Within DFT-r2SCAN, MgBeSi2N4 [Pc, No. 7] is found to have a mean atomic volume of 9.5 Å³/atom.